DFT results

crystal	space group	case	functional	result
cubic OsSi$_2$ (osmium disilicide)	Fm-3m, cubic	at the lattice parameters of FeSi$_2$	OFR2	density of states within about 0.2 eV of the Fermi level 0.521 states/eV per atom; mean Fermi velocity 7.530 10⁵ m/s
NbCdI4	C2/m	-	r²SCAN+D3(BJ)	density of states within about 0.2 eV of the Fermi level 0.765 states/eV per atom
tetragonal LuAgO	P4/nmm, tetragonal	-	HISS	density of states within about 0.2 eV of the Fermi level 0.156 states/eV per atom; shear modulus (Hill average) 29.42 GPa; Young's modulus (Hill average) 78.10 GPa; elastic constant C11 127.6 GPa; elastic constant C12 78.63 GPa; elastic constant C13 40.51 GPa
cubic YZrCu$_2$	Fm-3m, cubic	-	AM05	density of states within about 0.2 eV of the Fermi level 1.371 states/eV per atom; mean Fermi velocity 2.502 10⁵ m/s; largest spin moment on one atom 0.000 μB